Computed values

| formula | space group | case | theory | result | observed |
|---|---|---|---|---|---|
| LaCdCr3O7 (lanthanum cadmium chromium oxide) | Cmm2, No. 35 | - | PBE+U | maximum atom-resolved spin moment 2.930 μB | - |
| Sr2TiSnO6 (strontium titanium tin oxide) | P4/mmm, No. 123 | shear strain of +4.5% between the [110] and [001] directions | DFT (PBEsol) | calculated E_gap 2.62 eV | - |
| Pb2Cs2Br3I3 | Pmmm, No. 47 | P = 0.5 GPa | DFT (PBEsol) | harmonic mean of the directional hole effective masses 0.108 m_e | - |
| antifluorite dimagnesium silicide | - | - | AM05 | ν_H 0.185; v_L (polycrystal) 7.788 km/s; speed of sound (shear waves, polycrystal) 4.843 km/s; Θ_D (elastic) 571.7 K | Poisson's ratio 0.18, Debye temperature 450 K |